Computed values

Within r2SCAN+rVV10, La8As3Se5 in R-3m is found to have a DOS at EF of 0.36 per eV per atom.
NiS in P63/m was studied in DFT (r2SCAN), where its imaginary dielectric function ε2 (interband only) at 0.5 eV equals 26, its imaginary dielectric function ε2 (interband only) at 0.75 eV equals 40, its imaginary dielectric function ε2 (interband only) at 1 eV equals 53, its imaginary dielectric function ε2 (interband only) at 1.25 eV equals 26, its imaginary dielectric function ε2 (interband only) at 1.5 eV equals 17 and its imaginary dielectric function ε2 (interband only) at 2 eV equals 13.